First-principles data

Q: What does DFT-r2SCAN give for Al3 As1 Ga1 P3 in Pmm2, No. 25 (remark: without LO-TO splitting)?
A: The highest Γ-point phonon frequency is 464 cm-1.